| Formula | Symmetry | Case | Theory | Remark | Surface energy [J/m2] |
|---|---|---|---|---|---|
| HoRhO₃ | Pnma | (001) face | r²SCAN | - | 1.93 |
| ErAsSe | P4/nmm | (001) face | r2SCAN+rVV10 | - | 0.57 |
| Cu₂ZnSnTe₂Se₂ | P1 | (110) face | r²SCAN | may be polar | 0.39 |
| eta-carbide-type Zr₃Zn₃O | - | (311) face | PBEsol | - | 1.78 |
| TbCrTeO₆ | P3̄1c | (112̄4) face | r2SCAN+U | - | 1.41 |
| Mn7GeN2 | P4/mmm | (001) surface | r2SCAN+rVV10 | - | 1.37 |
| Sr2Pb(AsO4)2 | R-3m | (10-11) surface | PBEsol | - | 0.49 |
| L12 Pd₃Au | - | (111) face | r²SCAN | - | 1.39 |
| LuTiTaO₆ | P2₁/c | (111̄) face | r²SCAN | - | 1.34 |
| MgPd₂Au | Fm3̄m | (110) face | r²SCAN | - | 1.24 |
| BeSnAsP | Cc | (021) face | r2SCAN+rVV10 | - | 1.09 |
| Y₂Rh₂In | P4/mbm | (310) face | r²SCAN | - | 1.27 |